Simulation summary

According to HSE06 on r²SCAN geometries, a Zn atom (bonded to 4 O; 3.40 Å from the defect) at interstitial H (charge -1; as H on metal; nearest metals Ga at 1.6 Å, Ga at 2.1 Å, Zn at 3.3 Å, In at 3.3 Å and Ga at 3.3 Å) in glassy InGaZnO4 (remark: such values missed their lab check; a learned potential made the glass; usually not the lowest form at this charge) has a nuclear quadrupole coupling constant C_Q of ⁶⁷Zn of 29.5 MHz.